Computed values

When the aqueous conversion of [RuO3(C2H5NO2)(H2O)] (trigonal bipyramidal, triplet, ligand bound by 1 amine N, protonated at carboxyl O) to [RuO2(C2H5NO2)(OH)2] (trigonal bipyramidal, singlet, ligand bound by 1 carboxyl O, protonated at amine N) (balanced by liquid water; ligand, in any protonation state: glycinate) is calculated with LC-ωPBE-D3(BJ)/SMD//B3LYP-D4 with no outer waters (remark: not checked against measurements), the standard Gibbs energy change (ΔG°, 25 °C) is 9.4 kJ mol⁻¹. We ran PBE0-D3(BJ)/SMD//B3LYP-D4 with no outer waters on the aqueous conversion of [Mg(C3H3O4)(H2O)4]⁺ (octahedral, singlet, ligand bound by 2 carboxyl O, protonated at carboxyl O) to [Mg(C3H3O4)(H2O)5]⁺ (octahedral, singlet, ligand bound by 1 carboxyl O, protonated at carboxyl O) (balanced by liquid water; ligand, in any protonation state: malonate) (remark: not checked against measurements) and found that its standard Gibbs energy change (ΔG°, 25 °C) is 3.6 kJ mol⁻¹. When the aqueous conversion of [Cr(SO4)2(H2O)4]⁻ (octahedral, quartet, ligand bound by 2 sulfuryl O) to [Cr(SO4)2(H2O)3]⁻ (octahedral, quartet, ligand bound by 3 sulfuryl O) (balanced by liquid water; ligand, in any protonation state: sulfate) is calculated with PBE0-D3(BJ)/SMD//B3LYP-D4 with no outer waters (remark: not checked against measurements), the standard Gibbs energy change (ΔG°, 25 °C) is 11.0 kJ mol⁻¹. When the aqueous conversion of [Zr(C7H4O3)(H2O)6]²⁺ (square antiprismatic, singlet, ligand bound by 1 carboxyl O and 1 phenolic O) to [Zr(C7H5O3)(OH)(H2O)5]²⁺ (dodecahedral, singlet, ligand bound by 2 carboxyl O, protonated at phenolic O) (balanced by liquid water; ligand, in any protonation state: salicylate) is calculated with r2SCAN-D4/SMD//B3LYP-D4 with no outer waters (remark: not checked against measurements), the standard Gibbs energy change (ΔG°, 25 °C) is 3.1 kJ mol⁻¹. When the aqueous conversion of [Fe(C7H5O2)(H2O)5]²⁺ (octahedral, sextet, ligand bound by 1 carboxyl O) to [Fe(C7H5O2)(H2O)4]²⁺ (octahedral, sextet, ligand bound by 2 carboxyl O) (balanced by liquid water; ligand, in any protonation state: benzoate) is calculated with PBE0-D3(BJ)/SMD//B3LYP-D4 with no outer waters (remark: not checked against measurements), the standard Gibbs energy change (ΔG°, 25 °C) is 12.6 kJ mol⁻¹. When the aqueous conversion of [Sc(C3H2O4)(OH)(H2O)4] (pentagonal bipyramidal, singlet, ligand bound by 2 carboxyl O) to [Sc(C3H2O4)(OH)(H2O)3] (octahedral, singlet, ligand bound by 2 carboxyl O) (balanced by liquid water; ligand, in any protonation state: malonate) is calculated with ωB97M-V/SMD//B3LYP-D4 with no outer waters (remark: not checked against measurements), the standard Gibbs energy change (ΔG°, 25 °C) is -10.6 kJ mol⁻¹. When the aqueous conversion of [HfCl3(H2O)4]⁺ (pentagonal bipyramidal, singlet) to [HfCl3(H2O)3]⁺ (octahedral, singlet) (water gained or lost referenced to the liquid) is calculated with PBE0-D3(BJ)/SMD//B3LYP-D4 with no outer waters (remark: not checked against measurements), the standard Gibbs energy change (ΔG°, 25 °C) is 0.5 kJ mol⁻¹. We ran r2SCAN-D4/SMD//B3LYP-D4 with no outer waters on the aqueous conversion of [Nb(C6H4O2)(C6H5O2)(OH)2(H2O)] (distorted octahedral, singlet, ligand bound by 3 phenolic O, protonated at phenolic O) to [NbO(C6H5O2)2(OH)(H2O)] (octahedral, singlet, ligand bound by 2 phenolic O and 1 phenolic OH, protonated at coordinated phenolic O and phenolic O) (balanced by liquid water; ligand, in any protonation state: catecholate) (remark: not checked against measurements) and found that its standard Gibbs energy change (ΔG°, 25 °C) is 21.0 kJ mol⁻¹. When the aqueous conversion of [Ba(NO3)(H2O)8]⁺ (capped square antiprismatic, singlet, ligand bound by 1 O) to [Ba(NO3)(H2O)6]⁺ (dodecahedral, singlet, ligand bound by 2 O) (balanced by liquid water; ligand, in any protonation state: nitrate) is calculated with ωB97M-V/SMD//B3LYP-D4 with no outer waters (remark: not checked against measurements), the standard Gibbs energy change (ΔG°, 25 °C) is -9.9 kJ mol⁻¹. We ran ωB97M-V/SMD//B3LYP-D4 with no outer waters on the aqueous conversion of [Ru(C3H2O4)2(H2O)2]²⁻ (octahedral, singlet, ligand bound by 4 carboxyl O) to [Ru(C3H2O4)2(H2O)3]²⁻ (octahedral, singlet, ligand bound by 3 carboxyl O) (balanced by liquid water; ligand, in any protonation state: malonate) (remark: not checked against measurements) and found that its standard Gibbs energy change (ΔG°, 25 °C) is 18.9 kJ mol⁻¹. When the aqueous conversion of [La(C2HO4)(H2O)7]²⁺ (capped square antiprismatic, singlet, ligand bound by 2 carboxyl O, protonated at carboxyl O) to [La(C2HO4)(H2O)8]²⁺ (capped square antiprismatic, singlet, ligand bound by 1 carboxyl O, protonated at carboxyl O) (balanced by liquid water; ligand, in any protonation state: oxalate) is calculated with ωB97M-V/SMD//B3LYP-D4 with 12 explicit outer waters and a learned potential's vibrations (remark: not checked against measurements; unsure by about 10 kJ/mol), the standard Gibbs energy change (ΔG°, 25 °C) is 16.0 kJ mol⁻¹. We ran ωB97M-V/SMD//B3LYP-D4 with 12 explicit outer waters and a learned potential's vibrations on the aqueous conversion of [Hg(C2O4)(OH)(H2O)]⁻ (seesaw, singlet, ligand bound by 2 carboxyl O) to [Hg(C2O4)(OH)(H2O)2]⁻ (trigonal bipyramidal, singlet, ligand bound by 2 carboxyl O) (balanced by liquid water; ligand, in any protonation state: oxalate) (remark: not checked against measurements; unsure by about 10 kJ/mol) and found that its standard Gibbs energy change (ΔG°, 25 °C) is 14.0 kJ mol⁻¹. We ran ωB97M-V/SMD//B3LYP-D4 with 12 explicit outer waters and a learned potential's vibrations on the aqueous conversion of [Sc(C2HO4)(H2O)5]²⁺ (capped trigonal prismatic, singlet, ligand bound by 2 carboxyl O, protonated at carboxyl O) to [Sc(C2HO4)(H2O)7]²⁺ (square antiprismatic, singlet, ligand bound by 1 carboxyl O, protonated at carboxyl O) (balanced by liquid water; ligand, in any protonation state: oxalate) (remark: not checked against measurements; unsure by about 10 kJ/mol) and found that its standard Gibbs energy change (ΔG°, 25 °C) is 35.0 kJ mol⁻¹. When the aqueous conversion of [NbO(C10H13N2O8)(H2O)] (distorted pentagonal bipyramidal, singlet, ligand bound by 2 amine N and 3 carboxyl O, protonated at carboxyl O) to [Nb(C10H12N2O8)(OH)(H2O)] (square antiprismatic, singlet, ligand bound by 2 amine N and 4 carboxyl O) (balanced by liquid water; ligand, in any protonation state: ethylenediaminetetraacetate) is calculated with r2SCAN-D4/SMD//B3LYP-D4 with no outer waters (remark: not checked against measurements), the standard Gibbs energy change (ΔG°, 25 °C) is -7.2 kJ mol⁻¹. When the aqueous conversion of [Cd(H3SiO4)(OH)(H2O)4] (distorted octahedral, singlet, ligand bound by 1 O, protonated at O ×3) to [Cd(H3SiO4)(OH)(H2O)3] (trigonal bipyramidal, singlet, ligand bound by 1 O, protonated at O ×3) (balanced by liquid water; ligand, in any protonation state: silicate) is calculated with r2SCAN-D4/SMD//B3LYP-D4 with no outer waters (remark: not checked against measurements), the standard Gibbs energy change (ΔG°, 25 °C) is 0.9 kJ mol⁻¹. We ran LC-ωPBE-D3(BJ)/SMD//B3LYP-D4 with no outer waters on the aqueous conversion of [Ce(H2PO4)3(H2O)6] (tricapped trigonal prismatic, doublet, ligand bound by 3 phosphoryl O, protonated at phosphoryl O ×6) to [Ce(H2PO4)3(H2O)4] (pentagonal bipyramidal, doublet, ligand bound by 3 phosphoryl O, protonated at phosphoryl O ×6) (balanced by liquid water; ligand, in any protonation state: phosphate) (remark: not checked against measurements) and found that its standard Gibbs energy change (ΔG°, 25 °C) is 5.4 kJ mol⁻¹. When the aqueous conversion of [ZnI2(H2O)2] (tetrahedral, singlet) to [ZnI2(H2O)3] (trigonal bipyramidal, singlet) (balanced by liquid water) is calculated with ωB97M-V/SMD//B3LYP-D4 with 12 explicit outer waters and a learned potential's vibrations (remark: not checked against measurements; unsure by about 10 kJ/mol), the standard Gibbs energy change (ΔG°, 25 °C) is 2.0 kJ mol⁻¹. When the aqueous conversion of [Au(C10H13N2O8)(OH)]³⁻ (linear, singlet, ligand bound by 1 carboxyl O, protonated at amine N) to [Au(C10H12N2O8)]³⁻ (linear, singlet, ligand bound by 2 carboxyl O) (balanced by liquid water; ligand, in any protonation state: ethylenediaminetetraacetate) is calculated with r2SCAN-D4/SMD//B3LYP-D4 with no outer waters (remark: not checked against measurements), the standard Gibbs energy change (ΔG°, 25 °C) is 14.3 kJ mol⁻¹. When the aqueous conversion of [Ti(NO3)(H2O)5]²⁺ (pentagonal bipyramidal, doublet, ligand bound by 2 O) to [Ti(NO3)(H2O)7]²⁺ (square antiprismatic, doublet, ligand bound by 1 O) (balanced by liquid water; ligand, in any protonation state: nitrate) is calculated with PBE0-D3(BJ)/SMD//B3LYP-D4 with no outer waters (remark: not checked against measurements), the standard Gibbs energy change (ΔG°, 25 °C) is 49.2 kJ mol⁻¹. When the aqueous conversion of [Co(C7H5O2)(H2O)5]⁺ (octahedral, quartet, ligand bound by 1 carboxyl O) to [Co(C7H5O2)(H2O)4]⁺ (octahedral, quartet, ligand bound by 2 carboxyl O) (balanced by liquid water; ligand, in any protonation state: benzoate) is calculated with PBE0-D3(BJ)/SMD//B3LYP-D4 with no outer waters (remark: not checked against measurements), the standard Gibbs energy change (ΔG°, 25 °C) is -2.5 kJ mol⁻¹. We ran r2SCAN-D4/SMD//B3LYP-D4 with no outer waters on the aqueous conversion of [Ca(C2H5O7P2)(H2O)6]⁻ (distorted capped trigonal prismatic, singlet, ligand bound by 1 phosphoryl O, protonated at alcohol O and phosphoryl O) to [Ca(C2H5O7P2)(H2O)4]⁻ (octahedral, singlet, ligand bound by 2 phosphoryl O, protonated at alcohol O and phosphoryl O) (balanced by liquid water; ligand, in any protonation state: 1-hydroxyethane-1,1-diphosphonate) (remark: not checked against measurements) and found that its standard Gibbs energy change (ΔG°, 25 °C) is -15.0 kJ mol⁻¹. When the aqueous conversion of [AsO(C6H4O2)]⁻ (trigonal pyramidal, singlet, ligand bound by 2 phenolic O) to [As(C6H4O2)(OH)2]⁻ (seesaw, singlet, ligand bound by 2 phenolic O) (balanced by liquid water; ligand, in any protonation state: catecholate) is calculated with ωB97M-V/SMD//B3LYP-D4 with no outer waters (remark: not checked against measurements), the standard Gibbs energy change (ΔG°, 25 °C) is 16.2 kJ mol⁻¹. When the aqueous conversion of [Mo(C4H3O6)(OH)(H2O)2] (octahedral, triplet, ligand bound by 1 alcohol O and 2 carboxyl O, protonated at alcohol O) to [MoO(C4H4O6)(H2O)3] (octahedral, singlet, ligand bound by 1 alcohol O and 1 carboxyl O, protonated at alcohol O and carboxyl O) (balanced by liquid water; ligand, in any protonation state: L-tartrate) is calculated with ωB97M-V/SMD//B3LYP-D4 with no outer waters (remark: not checked against measurements), the standard Gibbs energy change (ΔG°, 25 °C) is 17.4 kJ mol⁻¹. We ran PBE0-D3(BJ)/SMD//B3LYP-D4 with no outer waters on the aqueous conversion of [Pb(C6H6O7)(H2O)5] (distorted pentagonal pyramidal, singlet, ligand bound by 1 carboxyl O, protonated at alcohol O and carboxyl O) to [Pb(C6H6O7)] (trigonal pyramidal, singlet, ligand bound by 1 alcohol OH and 2 carboxyl O, protonated at carboxyl O and coordinated alcohol O) (balanced by liquid water; ligand, in any protonation state: citrate) (remark: not checked against measurements) and found that its standard Gibbs energy change (ΔG°, 25 °C) is -24.1 kJ mol⁻¹. We ran r2SCAN-D4/SMD//B3LYP-D4 with no outer waters on the aqueous conversion of [Mn(C2H7O7P2)(H2O)4]⁺ (octahedral, sextet, ligand bound by 2 phosphoryl O, protonated at alcohol O and phosphoryl O ×3) to [Mn(C2H7O7P2)(H2O)5]⁺ (octahedral, sextet, ligand bound by 1 phosphoryl O, protonated at alcohol O and phosphoryl O ×3) (balanced by liquid water; ligand, in any protonation state: 1-hydroxyethane-1,1-diphosphonate) (remark: not checked against measurements) and found that its standard Gibbs energy change (ΔG°, 25 °C) is 9.4 kJ mol⁻¹. When the aqueous conversion of [Ca(H2SiO4)(H2O)6] (capped octahedral, singlet, ligand bound by 1 O, protonated at O ×2) to [Ca(H3SiO4)(OH)(H2O)5] (pentagonal bipyramidal, singlet, ligand bound by 1 O, protonated at O ×3) (balanced by liquid water; ligand, in any protonation state: silicate) is calculated with r2SCAN-D4/SMD//B3LYP-D4 with no outer waters (remark: not checked against measurements), the standard Gibbs energy change (ΔG°, 25 °C) is 1.4 kJ mol⁻¹. We ran LC-ωPBE-D3(BJ)/SMD//B3LYP-D4 with no outer waters on the aqueous conversion of [Ce(C6H5O7)(OH)(H2O)4] (square antiprismatic, singlet, ligand bound by 1 alcohol O and 2 carboxyl O, protonated at carboxyl O) to [Ce(C6H5O7)(OH)(H2O)2] (octahedral, singlet, ligand bound by 1 alcohol O and 2 carboxyl O, protonated at carboxyl O) (balanced by liquid water; ligand, in any protonation state: citrate) (remark: not checked against measurements) and found that its standard Gibbs energy change (ΔG°, 25 °C) is -6.2 kJ mol⁻¹. We ran r2SCAN-D4/SMD//B3LYP-D4 with no outer waters on the aqueous conversion of [Mg(C6H4O2)(OH)(H2O)2]⁻ (trigonal bipyramidal, singlet, ligand bound by 2 phenolic O) to [Mg(C6H4O2)(OH)(H2O)]⁻ (tetrahedral, singlet, ligand bound by 2 phenolic O) (balanced by liquid water; ligand, in any protonation state: catecholate) (remark: not checked against measurements) and found that its standard Gibbs energy change (ΔG°, 25 °C) is 7.7 kJ mol⁻¹. We ran PBE0-D3(BJ)/SMD//B3LYP-D4 with no outer waters on the aqueous conversion of [Hf(C7H5O2)(OH)3(H2O)2] (distorted pentagonal bipyramidal, singlet, ligand bound by 2 carboxyl O) to [Hf(C7H5O2)(OH)3(H2O)3] (capped octahedral, singlet, ligand bound by 1 carboxyl O) (balanced by liquid water; ligand, in any protonation state: benzoate) (remark: not checked against measurements) and found that its standard Gibbs energy change (ΔG°, 25 °C) is 16.6 kJ mol⁻¹. We ran r2SCAN-D4/SMD//B3LYP-D4 with no outer waters on the aqueous conversion of [Ga(C6H12NO4)(H2O)2]²⁺ (octahedral, singlet, ligand bound by 2 alcohol OH, 1 amine N and 1 carboxyl O, protonated at coordinated alcohol O ×2) to [Ga(C6H12NO4)(H2O)3]²⁺ (octahedral, singlet, ligand bound by 1 alcohol OH, 1 amine N and 1 carboxyl O, protonated at alcohol O and coordinated alcohol O) (balanced by liquid water; ligand, in any protonation state: bicinate) (remark: not checked against measurements) and found that its standard Gibbs energy change (ΔG°, 25 °C) is 3.2 kJ mol⁻¹. We ran r2SCAN-D4/SMD//B3LYP-D4 with no outer waters on the aqueous conversion of [Sn(CH2N5)(CH3N5)(OH)] (distorted trigonal pyramidal, singlet, ligand bound by 2 ring N, protonated at ring N) to [Sn(CH2N5)(CH3N5)(OH)(H2O)] (seesaw, singlet, ligand bound by 2 ring N, protonated at ring N) (balanced by liquid water; ligand, in any protonation state: 5-aminotetrazolate) (remark: not checked against measurements) and found that its standard Gibbs energy change (ΔG°, 25 °C) is 24.3 kJ mol⁻¹. When the aqueous conversion of [MoO(C2H3O2)(OH)2(H2O)2] (distorted octahedral, doublet, ligand bound by 1 carboxyl O) to [MoO(C2H3O2)(OH)2(H2O)] (square pyramidal, doublet, ligand bound by 1 carboxyl O) (balanced by liquid water; ligand, in any protonation state: acetate) is calculated with r2SCAN-D4/SMD//B3LYP-D4 with no outer waters (remark: not checked against measurements), the standard Gibbs energy change (ΔG°, 25 °C) is -7.9 kJ mol⁻¹.